First-principles data

Formula  System  Theory  Shortest C-Rh bond length between adsorbate and surface [Å]  Shortest N-Rh bond length between adsorbate and surface [Å]  Largest change in d(C–C) from the free to the adsorbed molecule [Å]  Largest C-N bond length change upon adsorption [Å]
adsorbed pyridine on the bare Rh(111) surface  coverage 1.01 × 10¹⁴ cm⁻², molecular state  r2SCAN+rVV10  2.17  2.09  0.067  0.057